First-principles data

| Compound | Theory | Result |
|---|---|---|
| Nb3Au(100)/RuO2(100) | r2SCAN+rVV10 | work per unit area to separate the interface into two free surfaces 5.47 J m⁻²; minimum distance across the interface d_min 1.97 angstrom; ΔΦ (Nb3Au relative to RuO2) -1.93 eV |
| Pd(001) on W-ended WC(0001) (tungsten carbide structure) | r2SCAN+rVV10 | reversible work per unit area to separate the interface into two free surfaces 5.52 J m⁻²; effective work of adhesion min(W_sep, 2γ_metal) 4.20 J m⁻²; Young contact angle θ_Y 0 degrees; film–substrate separation 2.09 angstrom |